DFT results

With PBE, we obtain for ordered In0.75Al0.25N (space group C2/m, no. 12) (remark: doubtful: it includes the strain energy of another functional's geometry) an E_form of -0.1 eV per atom. Calculations on ordered Ga0.5Al0.5As (space group P3m1, no. 156) with PBE+D4 yield a calculated min. direct gap of 0.733 eV. Calculations on a (100)-oriented Hf5C2N3 surface (space group R-3m, no. 166) (11.1 Å thick film) with PBEsol (remark: doubtful: it includes the strain energy of another functional's geometry) yield an E_surf of 3.8 J/m^2. With PBEsol, we obtain for the (11-20) surface of LuYO3 (space group P3m1) (7.2 Å film) an E_surf of 1.6 J/m^2.